Computed values

formula; space group; functional; mean bond length between the Cs site and its 10 nearest neighbours [angstrom]
CsHSe; P21/m; DFT-HSE06; 3.688
CsHS; P2_1/m; DFT-r2SCAN; 3.558